{"compound": "Mn3Fe8O16", "space_group": "P2, no. 3", "method": "r2SCAN+U", "enthalpy of formation [eV per atom]": -1.75}
{"compound": "TaFe2AlC2", "space_group": "P6_3/mmc, no. 194", "method": "r2SCAN meta-GGA", "incompressibility [GPa]": 174}